orthorhombic Al6 Sb4 Te3 (Imm2) was studied in r²SCAN+rVV10, from the elastic constants, where its longitudinal sound velocity vl (polycrystalline average) equals 3.91 km/s, its polycrystalline shear wave velocity vs equals 2.25 km/s and its elastic Debye temperature equals 231 K. tetragonal Be1 Pt4 S5 (I-4m2) was studied in r²SCAN, from the elastic constants, where its longitudinal sound velocity vl (polycrystalline average) equals 4.55 km/s, its polycrystalline shear wave velocity vs equals 2.09 km/s and its elastic Debye temperature equals 262 K. Within r²SCAN, from the elastic constants, tetragonal Ga1 Ge1 Li1 P2 S2 Zn1 (P-4) is found to have a longitudinal sound velocity vl (polycrystalline average) of 5.55 km/s, a polycrystalline shear wave velocity vs of 3.16 km/s and an elastic Debye temperature of 382 K. Within r²SCAN, from the elastic constants, Al2Ti2GeO9 (C2/c) is found to have a longitudinal sound velocity vl (polycrystalline average) of 9.23 km/s, a polycrystalline shear wave velocity vs of 5.08 km/s and an elastic Debye temperature of 792 K. cubic Bi4 O12 Ti3 (I-43d) was studied in r²SCAN, from the elastic constants, where its longitudinal sound velocity vl (polycrystalline average) equals 3.70 km/s, its polycrystalline shear wave velocity vs equals 2.23 km/s and its elastic Debye temperature equals 287 K. orthorhombic Ga2 Ge1 Mg1 N4 (Pmn21) was studied in r²SCAN, from the elastic constants, where its longitudinal sound velocity vl (polycrystalline average) equals 7.75 km/s, its polycrystalline shear wave velocity vs equals 4.40 km/s and its elastic Debye temperature equals 644 K. tetragonal Cd2 I1 P1 (I-42d) was studied in r²SCAN, from the elastic constants, where its longitudinal sound velocity vl (polycrystalline average) equals 3.20 km/s, its polycrystalline shear wave velocity vs equals 1.53 km/s and its elastic Debye temperature equals 160 K. Within r²SCAN, from the elastic constants, trigonal Al1 Ga2 N3 (P3m1) is found to have a longitudinal sound velocity vl (polycrystalline average) of 8.30 km/s, a polycrystalline shear wave velocity vs of 4.76 km/s and an elastic Debye temperature of 695 K. Within r²SCAN+D4, from the elastic constants, Tm2CdO2Cl4 (P-3m1) is found to have a longitudinal sound velocity vl (polycrystalline average) of 3.12 km/s, a polycrystalline shear wave velocity vs of 1.74 km/s and an elastic Debye temperature of 184 K. Within r²SCAN, from the elastic constants, monoclinic La1 N4 O2 P2 Sc1 (C2/c) is found to have a longitudinal sound velocity vl (polycrystalline average) of 7.95 km/s, a polycrystalline shear wave velocity vs of 4.54 km/s and an elastic Debye temperature of 651 K. tetragonal F4 Li1 O1 W1 (P4/n) was studied in r²SCAN+U, from the elastic constants, where its longitudinal sound velocity vl (polycrystalline average) equals 3.19 km/s, its polycrystalline shear wave velocity vs equals 1.89 km/s and its elastic Debye temperature equals 255 K. Within r²SCAN+rVV10, from the elastic constants, LiIn3GaP3TeS (Imm2) is found to have a longitudinal sound velocity vl (polycrystalline average) of 4.39 km/s, a polycrystalline shear wave velocity vs of 2.35 km/s and an elastic Debye temperature of 265 K.